First-principles data

Crystal; Case; Theory; Remark; ¹⁷⁷Hf isotropic hyperfine parameter a_iso [MHz]; ¹⁷⁷Hf dipolar HFC A_dip (A∥ = A_iso + 2A_dip) [MHz]
monoclinic HfO2; Fe interstitial, charge -1, spin 1/2, about C1 symmetry, nucleus: Hf with 7 O at 2.10 to 2.26 Å and 1 Fe at 2.70 Å, 2.7 Å from the atom with the most spin; HSE06; "hardly checked against measurements for such a metal; the orbital term is left out, and may be large; the isotropic part lacks core polarization"; -5.49; -3.85